First-principles data

Formula	Symmetry	System	Theory	Remark	Result
Ga3AlP3Sb	P3m1	Ni incorporated on the Ga sublattice (site 2 of 6), site fraction 1/18	r²SCAN+rVV10	doubtful	total spin moment ms of the cell 1 μB
FeSi-type ruthenium monosilicide	P2_13	Ir incorporated on the Ru sublattice, site fraction 1/16	AM05	doubtful: the smearing may have much effect on the result	total spin moment ms of the cell 0.002 μB; highest spin moment of any atom 0.000 μB
In2Ga2AlN5	Cm	Si incorporated on the N sublattice (next to 2 Ga and 2 In), site fraction 1/25	DFT-PBEsol	-	total spin moment ms of the cell 1 μB; highest spin moment of any atom 0.183 μB
aluminium thiophosphate (AlPS4)	C2/m	neutral interstitial P, supercell size: 48 atoms	vdW-DF2	-	total spin moment ms of the cell 1.002 μB
BaGa2B2O7	Cmcm	neutral vacancy on the Ga sublattice, supercell size: 24 atoms	r²SCAN+D3(BJ)	-	total spin moment ms of the cell 3 μB; highest spin moment of any atom 0.653 μB
CuN3C3H4Cl	P-1	neutral interstitial C, supercell size: 24 atoms	PBEsol+SOC	-	total spin moment ms of the cell 1.998 μB; max. abs. orbital moment on a single atom 0.022 μB
CrAl	Fd-3m	neutral vacancy on the Cr sublattice, supercell size: 32 atoms	MS0	doubtful: the moment doesn't fit the electron count, so bands are partly filled on this k-mesh	total spin moment ms of the cell 5.088 μB; highest spin moment of any atom 3.017 μB
Cu2InAlO4	Pmma	neutral In vacancy, 32-atom cell	DFT-PBEsol	-	total spin moment ms of the cell 3 μB; highest spin moment of any atom 0.275 μB
InGa3Te3Se	P3m1	Hg incorporated on the Ga sublattice (site 1 of 3), site fraction 1/12	OFR2	doubtful: the moment doesn't fit the electron count, so bands are partly filled on this k-mesh	total spin moment ms of the cell 0.557 μB; highest spin moment of any atom 0.026 μB
Ga2GeO5	Pnnm	W substituting for Ge, 1 in 4	optPBE-vdW	doubtful: the moment doesn't fit the electron count, so bands are partly filled on this k-mesh	total spin moment ms of the cell 1.887 μB; highest spin moment of any atom 1.322 μB
MgCdZnS3	Cm	neutral vacancy on the Mg sublattice, supercell size: 36 atoms	DFT-PBEsol	doubtful: the moment doesn't fit the electron count, so bands are partly filled on this k-mesh	total spin moment ms of the cell 1.553 μB; highest spin moment of any atom 0.219 μB
Be2La2O5	C2/c	P substituting for O (site 3 of 4), 1 in 20	r²SCAN+D3(BJ)	-	total spin moment ms of the cell 1 μB; highest spin moment of any atom 0.341 μB
Cu3P2O8	R3	Sn substituting for P (site 1 of 2), 1 in 4	PBEsol+U	not the ground state	total spin moment ms of the cell 5 μB; highest spin moment of any atom 0.689 μB
Ca3GeN3	R-3	neutral vacancy on the N sublattice, supercell size: 28 atoms	DFT (LDA)	doubtful	total spin moment ms of the cell 0.002 μB; highest spin moment of any atom 0.000 μB
K5CoSeO2	P4/mmm	neutral vacancy on the Co sublattice, supercell size: 36 atoms	DFT-PBEsol	-	total spin moment ms of the cell 7 μB; highest spin moment of any atom 1.793 μB
rosiaite-type manganese(II) antimonate	-	Bi incorporated on the Sb sublattice, 25% Bi doping	AM05+U	-	total spin moment ms of the cell 10 μB; highest spin moment of any atom 4.641 μB
MgBiO3	R3	Li incorporated on the Mg sublattice (site 1 of 2), site fraction 1/8	DFT (LDA)	doubtful	total spin moment ms of the cell 0.001 μB; highest spin moment of any atom 0.000 μB
cubic BaFeO3	-	Cs incorporated on the Ba sublattice, site fraction 1/8	optB88-vdW	-	total spin moment ms of the cell 28.32 μB; highest spin moment of any atom 2.813 μB
Fr2RbScF6	Fm-3m	Ti incorporated on the Sc sublattice, site fraction 1/4	DFT-r2SCAN	-	total spin moment ms of the cell 0.998 μB; highest spin moment of any atom 0.905 μB
NaGaGeO4	I-4	Sn incorporated on the Ga sublattice, site fraction 1/5	DFT-PBEsol	doubtful: the moment doesn't fit the electron count, so bands are partly filled on this k-mesh	total spin moment ms of the cell 0.630 μB; highest spin moment of any atom 0.074 μB
Cs2TeI4	I4/mmm	neutral vacancy on the Cs sublattice, supercell size: 28 atoms	DFT-PBEsol	-	total spin moment ms of the cell 1 μB; highest spin moment of any atom 0.106 μB
Cs2SnHgBr6	Fm-3m	neutral interstitial Sn, supercell size: 40 atoms	MS1	doubtful: the moment doesn't fit the electron count, so bands are partly filled on this k-mesh	total spin moment ms of the cell 1 μB; highest spin moment of any atom 0.431 μB
Rb2ScInBr6	R-3	neutral In interstitial, 30-atom cell	r²SCAN+rVV10	-	total spin moment ms of the cell 1 μB; highest spin moment of any atom 0.185 μB
Ba2ScAsO6	Fm-3m	Sn incorporated on the As sublattice, site fraction 1/4	DFT (LDA)	doubtful	total spin moment ms of the cell 0.013 μB; highest spin moment of any atom 0.001 μB
trirutile zinc tantalate	-	Cr incorporated on the Zn sublattice, site fraction 1/4	DFT-r2SCAN	-	total spin moment ms of the cell 3.973 μB; highest spin moment of any atom 2.985 μB
Rb2LiCrBr6	P-3m1	K incorporated on the Rb sublattice, site fraction 1/6	DFT-PBEsol	-	total spin moment ms of the cell 9 μB; highest spin moment of any atom 2.856 μB
ordered AlAs0.25Sb0.75	I-42m	neutral vacancy on the As sublattice, supercell size: 32 atoms	DFT (LDA)	doubtful	total spin moment ms of the cell 0.003 μB; highest spin moment of any atom 0.001 μB
germanium(IV) sulfide (GeS2)	I-42d	Ir incorporated on the Ge sublattice, site fraction 1/10	mBEEF	-	total spin moment ms of the cell 1 μB; highest spin moment of any atom 0.474 μB
BaMg2S3	Immm	neutral vacancy on the Mg sublattice, supercell size: 30 atoms	r²SCAN+D3(BJ)-ATM	-	total spin moment ms of the cell 1.926 μB; highest spin moment of any atom 0.317 μB
Sc3GaO6	R-3	Ge incorporated on the Ga sublattice (site 1 of 2), site fraction 1/4	DFT (LDA)	doubtful	total spin moment ms of the cell 0.000 μB; highest spin moment of any atom 0.000 μB
CsB3H3	Fm-3m	neutral vacancy on the H sublattice, supercell size: 28 atoms	MGGAC	-	total spin moment ms of the cell 0.998 μB; highest spin moment of any atom 0.377 μB
orthorhombic CuGeO3	Pmma	Se substituting for Ge, 25% Se	r²SCAN-L	not the ground state	total spin moment ms of the cell 4 μB; highest spin moment of any atom 0.666 μB